Simulation summary

With PBEsol, we obtain for wurtzite-stannite CdCu2SiSe4 a volume of 22 Å³/atom.
Calculations on La4Mg3Zn (Im-3m, cubic) with PBE yield a density of states within about 0.4 eV of the Fermi level of 1.017 states/eV per atom.
With PBE+D3, we obtain for the point defect C_N (site 3 of 8) in GeSi5N8 (Pm, monoclinic) (1 out of 16) a largest spin moment on one atom of 0.368 μB.
Calculations on Sn3Si5 (I-42m, tetragonal) with PBEsol yield a calculated band gap of 0.0 eV.
Calculations on Al (Fm-3m) with PBEsol yield a lattice constant a of 4.019 Å, a density of 2.761 g/cm³, a mean distance to the nearest neighbour of 2.842 Å and a shortest distance between two atoms of 2.842 Å. Experimentally, it has a = 4.05 Å (fcc, 298 K, X-ray diffraction) and a density of 2.7 g/cm³ (cast).
Calculations on BaSrHf2O6 (I-42m, tetragonal) with LDA+U (remark: doubtful) yield a hole mass (harmonic mean over directions) of 1.855 m_e.
Calculations on TaNbAs2P2 (Cm, monoclinic) with LDA (remark: doubtful: it includes the strain energy of another functional's geometry) yield a formation energy of -0.7 eV/atom.
Calculations on the point defect Br_Te in tin ditelluride (SnTe2) (Pa-3, cubic) (1 out of 16) with LDA (remark: doubtful: it includes the strain energy of another functional's geometry) yield a substitution energy of -1.5 eV.
With PBE, we obtain for LiBaGaP2 (I-4m2, tetragonal) an electron effective mass of 0.30 m_e.
With PBEsol, we obtain for Cr2CN (P-3m1, trigonal) a density of states within about 0.2 eV of the Fermi level of 0.944 states/eV per atom, a spin polarisation near the Fermi level of 26.66 % and a largest spin moment on one atom of 0.403 μB.
With r2SCAN, we obtain for cubic sodium selenoantimonate a calculated band gap of 1.4 eV.
Calculations on orthorhombic nickel germanide (100) (Pnma, orthorhombic) (5.4 Å thick) with LDA yield a density of states within about 0.2 eV of the Fermi level of 0.690 states/eV per atom.